Simulation summary

DFT-r2SCAN predicts that a (100) slab of titanium tungsten oxide (TiWO4) (I-4m2) (7.8 Å film) has a mean distance to the nearest neighbour of 1.883 Å, a distance between the film's outermost nuclei of 6.873 Å and a shortest distance between two atoms of 1.770 Å.
SevenNet-l3i5 (machine-learned potential) predicts that ordered Hf0.25Zr0.75N (Pm-3m) has a volume of 12.1 Å³ per atom.
rVV10 predicts that an As dopant on a Te site (As_Te) (site 1 of 3) in ordered WSe0.5Te1.5 (P3m1) (8.33% As) (remark: doubtful: the moment doesn't fit the electron count, so bands are partly filled on this k-mesh) has a net spin moment of the cell of 0.628 μB and a largest spin moment on one atom of 0.091 μB.
DFT-r2SCAN gives a neutral vacant Ti site (Va_Ti) in TiTaAl6 intermetallic (P4/mmm) (32-atom cell) a density of states within about 0.4 eV of the Fermi level of 0.289 states/eV per atom.
DFT-r2SCAN predicts that a (10-10) slab of LiAg3 intermetallic (P63/mmc) (9.8 Å film) has a surface energy of 0.90 J/m².
DFT-PBEsol predicts that ordered Mg0.5Zn0.5O (010) (Pmc21) (16.8 Å film) has an electron affinity of 3.51 eV.
DFT-r2SCAN gives a Ga dopant on a Ge site (Ga_Ge) in GeSi3C3Sn (P3m1) (1 in 4) a density of states within about 0.4 eV of the Fermi level of 0.124 states/eV per atom.
DFT-r2SCAN predicts that GaAlNAs (11-20) (P3m1) (7.0 Å film) has an ionization potential of 5.09 eV.
r2SCAN+D3(BJ) predicts that a sheet of NbMoReS6 (Cm) (3 layers) has a hole mass (harmonic mean over directions) of 1.056 m_e.
HSE06@PBE gives Cd6SSe5 (Cm) a theoretical widest gap near the Fermi level of 1.451 eV and a theoretical gap between filled and empty levels of 1.451 eV.
DFT-r2SCAN predicts that a slab model of the (110) surface of KCl (muriate of potash) (about 8 Å thick, with Na for the outermost K) (remark: doubtful: the cell isn't fully relaxed) has an electron affinity of 2.10 eV.
DFT-PBE predicts that L12 Ni3Fe has a lattice constant a of 3.544 Å. As measured, it has a = 3.552 Å (ordered Cu3Au type).
Stillinger-Weber (force field) predicts that Cd5HgS3Te3 (Pm) has a shear modulus (Hill average) of 24.85 GPa, a Young's modulus (Hill average) of 64.04 GPa, a Poisson's ratio (Hill average) of 0.289, a longitudinal speed of sound in a polycrystal of 3.763 km/s, a transverse speed of sound in a polycrystal of 2.051 km/s and an elastic Debye temperature of 221.5 K.
DFT-r2SCAN gives ordered Ga0.75Al0.25As (11-20) (R3m) (10.0 Å film) (remark: doubtful: it includes the strain energy of another functional's geometry) a surface energy of 0.76 J/m².
HSEsol predicts that an atomically thin sheet of hafnium vanadium sulfide (HfVS4) has a net moment of 0.17 μB per atom.
SevenNet-0 (machine-learned potential) predicts that a (100) slab of titanium niobium nitride (Ti2NbN3) (C2/m) (19.4 Å film) has a surface energy of 0.93 J/m².
DFT-PBE gives a (100) slab of NiFe intermetallic (P4/nmm) (6.2 Å film) a surface energy of 2.34 J/m².
DFT-PBE predicts that a (010) slab of Au2O3 (digold trioxide) (Fdd2) (9.6 Å film) (remark: doubtful: it includes the strain energy of another functional's geometry) has a surface energy of 1.11 J/m².
DFT-PBEsol gives a (010) slab of zirconium tungsten ruthenium silicide (Zr3WRu2Si3) (Amm2) (17.7 Å film) a density of states within about 0.2 eV of the Fermi level of 0.525 states/eV per atom.
DFT-PBE gives InGaAlAs3 (Imm2) (remark: doubtful: it includes the strain energy of another functional's geometry) an energy of formation of -0.34 eV per atom.
DFT-PBEsol predicts that a (100) slab of nickel gallium antimonide (Ni2GaSb) (Pmn21) (5.5 Å film) has a mean distance to the nearest neighbour of 2.399 Å, a distance between the film's outermost nuclei of 4.065 Å and a shortest distance between two atoms of 2.354 Å.
DFT-PBEsol gives a (100) film of BiAs (about 11 Å thick, with Sb for the outermost As) (remark: doubtful) a density of states within about 0.2 eV of the Fermi level of 0.124 states/eV per atom.
DFT (LDA) gives Y2Ni2SiTe (R3m) an elastic Debye temperature of 356.1 K.
DFT (LDA) gives TiAsCl (P3m1) (under -1% of biaxial strain in the (0001) plane) a theoretical widest gap near the Fermi level of 0.437 eV and a theoretical gap between filled and empty levels of 0.437 eV.
r2SCAN+rVV10 predicts that an atomically thin sheet of niobium tungsten sulfide (NbW3S8) (Cm) (2 layers) has a density of states within about 0.2 eV of the Fermi level of 0.304 states/eV per atom.
PBE+D3 predicts that a Hg dopant on a Zn site (Hg_Zn) in tin zinc telluride (SnZnTe2) (R3m) (1 in 7) has a substitution energy of 0.67 eV.
PBE+D3(BJ) gives ordered Mg0.6Zn0.4O (001) (Immm) (22.5 Å film) (remark: doubtful: it includes the strain energy of another functional's geometry) a surface energy of 2.53 J/m².
DFT-PBEsol predicts that a Te dopant on a Sb site (Te_Sb) (next to 1 Ga and 3 In) in ordered In0.5Ga0.5Sb (Cm) (under +2% of biaxial strain in the (11-20) plane ({110} on the underlying cubic axes), 1 in 18) has a lattice constant a of 7.889 Å, a lattice constant b of 4.425 Å, a lattice constant c of 7.911 Å, a mean distance from the doped site to its 4 nearest neighbours of 2.877 Å and a change in volume per atom of 0.359 %.
DFT-r2SCAN predicts that Pt2Mo-type VNi2 (010) (8.8 Å film) (remark: doubtful: it includes the strain energy of another functional's geometry) has a surface energy of 3.18 J/m².
rVV10 predicts that a sheet of Mo2Te3S (Cm) (2 layers) (remark: doubtful) has an electron affinity of 3.87 eV.
PBE0@PBE gives alpha-quartz silicon dioxide (0001) (P3221) (5.5 Å film) an ionization potential of 10.02 eV. As measured, SiO2 (amorphous) has an ionisation energy of 9.4 eV.
PET-OMat-S (machine-learned potential) gives a (111) slab of TiAg3 intermetallic (Pm-3m) (4.7 Å film) a surface energy of 0.80 J/m².